Computed values

- monoclinic Nb2 O8 Ti1 V1 in Cm: GGA-PBEsol formation enthalpy -2.85 eV/atom